{"compound": "La4Nb4W5O27", "space_group": "P-3c1", "system": "wavelength: 633, thickness: 10", "method": "r²SCAN, for the best-conducting or the mean polarisation", "ħω_p of the lowest plasmon (most conductive polarisation or polarisation average) [eV]": 2.21}
{"compound": "K8Na6Cu30Au15", "space_group": "P4/mmm", "system": "wavelength: 633, thickness: 10", "method": "r²SCAN, for the best-conducting or the mean polarisation", "ħω_p of the lowest plasmon (most conductive polarisation or polarisation average) [eV]": 1.60}
{"compound": "Y₃SnSe₂", "space_group": "C2/c, monoclinic", "method": "r²SCAN, for the best-conducting or the mean polarisation", "remark": "above a zero of ε1 at 1.13 eV that is too damped to count", "ħω_p of the lowest plasmon (most conductive polarisation or polarisation average) [eV]": 14.94}
{"compound": "Y₁₆Cu₂P₈S₇", "space_group": "P3̄m1, trigonal", "method": "r²SCAN, for the best-conducting or the mean polarisation", "ħω_p of the lowest plasmon (most conductive polarisation or polarisation average) [eV]": 1.90}
{"compound": "CaMgCoH₆", "space_group": "P4/nmm, tetragonal", "method": "r²SCAN, for the best-conducting or the mean polarisation", "remark": "above a zero of ε1 at 0.38 eV that is too damped to count", "ħω_p of the lowest plasmon (most conductive polarisation or polarisation average) [eV]": 15.88}
{"compound": "Al₂₀Si₄P₁₅", "space_group": "Pmma, orthorhombic", "system": "wavelength: 555, thickness: 200", "method": "r²SCAN, for the best-conducting or the mean polarisation", "remark": "above a zero of ε1 at 1.23 eV that is too damped to count", "ħω_p of the lowest plasmon (most conductive polarisation or polarisation average) [eV]": 16.92}
{"compound": "PtCu₃Ga₄Al₄", "space_group": "P4̄3m, cubic", "method": "r²SCAN, for the best-conducting or the mean polarisation", "remark": "above a zero of ε1 at 2.25 eV that is too damped to count", "ħω_p of the lowest plasmon (most conductive polarisation or polarisation average) [eV]": 16.19}
{"compound": "Ti₂O₂N", "space_group": "C2/c, monoclinic", "method": "r²SCAN, for the best-conducting or the mean polarisation", "ħω_p of the lowest plasmon (most conductive polarisation or polarisation average) [eV]": 1.93}
{"compound": "Li₃Pd", "space_group": "Fm3̄m, cubic", "method": "r²SCAN, for the best-conducting or the mean polarisation", "ħω_p of the lowest plasmon (most conductive polarisation or polarisation average) [eV]": 7.12}
{"compound": "Sc₃S₄", "space_group": "I4/mmm, tetragonal", "method": "r²SCAN, for the best-conducting or the mean polarisation", "ħω_p of the lowest plasmon (most conductive polarisation or polarisation average) [eV]": 1.39}
{"compound": "Y₄BiTe₃", "space_group": "Pm3̄m, cubic", "system": "wavelength: 633, thickness: 10", "method": "PBEsol, for the best-conducting or the mean polarisation", "remark": "above a zero of ε1 at 1.52 eV that is too damped to count", "ħω_p of the lowest plasmon (most conductive polarisation or polarisation average) [eV]": 15.23}
{"compound": "BaMg₂Cd₄", "space_group": "Pnma, orthorhombic", "method": "r²SCAN, for the best-conducting or the mean polarisation", "ħω_p of the lowest plasmon (most conductive polarisation or polarisation average) [eV]": 8.67}